Computed values

## tetragonal CsRbCa₂Bi₂ (#99), neutral vacant Bi site (site 1 of 2), pure-element reservoirs, 24-atom supercell
PET-OMat-S (machine-learned potential) results
formation energy: 2.96 eV

## tetragonal TiNb₄C₄ (#87)
PBEsol results
density of states within about 0.4 eV of the Fermi level: 0.433 states/eV per atom

## rhombohedral SrZrPI (#160)
PET-OMat-S (machine-learned potential) results
elastic constant C44: 21.74 GPa
Poisson's ratio (Hill average): 0.282
longitudinal speed of sound in a polycrystal: 3.802 km/s
transverse speed of sound in a polycrystal: 2.094 km/s
elastic Debye temperature: 230.1 K

## tetragonal HfMn₄P₂ (#136), (001) surface, film thickness 9.0 Å
PBEsol results
surface energy: 3.07 J/m²